surface Co(CO)$_{4}$ splitting into Co(CO)$_{3}$ and CO, all adsorbed, on Al/Co-terminated CoAl(110) precovered with 4.4 H per nm², in-plane cell area 0.91 nm² by rev-vdW-DF2 -> Co-C distance in the transition state (breaking bond) 2.60 Å, magnitude of the transition state's imaginary frequency (rigid slab) 37 cm-1, net Bader charge on the adsorbate in the transition state -1.23 e, zero-point correction to the forward barrier -0.01 eV